Computed values

DFT-r2SCAN gives GeB4O7 (P-1, no. 2) a computed band gap of 4.02 eV.
DFT-r2SCAN gives TaWSi4 (P6422) a computed band gap of 0.00 eV.
DFT-HSE06 gives AcTaO4 (Pnma, no. 62) a computed band gap of 4.86 eV.
DFT-r2SCAN gives defect chalcopyrite mercury thiogallate a computed band gap of 2.05 eV. Measurements on HgGa2S4 (I-4) find a band gap of 2.84 eV (300 K, same data interpreted as direct gap, unpolarized, optical measurements).
DFT-HSE06 predicts that KSnBr3 (Pnma) has a computed band gap of 1.85 eV.
r²SCAN+rVV10 predicts that GeSb6 (R-3m, no. 166) has a computed band gap of 0.00 eV.
r²SCAN+U+rVV10 gives TiVO4(OH) (P21/c, no. 14) a computed band gap of 2.78 eV.
DFT-HSE06 gives Cs2Mg3S4 (Ibam, no. 72) a computed band gap of 4.53 eV.
DFT-HSE06 gives La2WO6 (P212121, no. 19) a computed band gap of 4.76 eV.
DFT-HSE06 gives MgIn30TcSe40S8 (P1, no. 1) a computed band gap of 0.81 eV.
DFT-r2SCAN gives HgCdIn6Ge6Sb2O28 (C2/m) a computed band gap of 1.68 eV.
DFT-HSE06 gives ZnGeBr6 (C2/c, no. 15) a computed band gap of 4.30 eV.
DFT-HSE06 predicts that Mg2RuH6 (Fm-3m) has a computed band gap of 4.53 eV.
DFT-HSE06 gives PZT 20/80 (Pb5ZrTi4O15) (Cmm2, no. 35) a computed band gap of 3.21 eV.
DFT-HSE06 gives TcO(PO4) (P4/n, no. 85) a computed band gap of 2.57 eV.
DD-RSH-CAM with spin-orbit coupling predicts that LiZnI3 (P1, no. 1) has a computed band gap of 4.36 eV.